GaAs (110) (clean surface, in-plane strain +3.0%), neutral C atom on As's site, 1.44 nm² simulation cell; r2SCAN+rVV10; Bader charge of the C atom in the top atomic layer -1.19 e; second-layer C Bader charge -1.42 e; Bader partial charge on carbon in the 3rd atomic layer -1.40 e; Bader charge of C in layer 4 -1.40 e; Bader charge of the C atom in the sixth atomic layer -1.40 e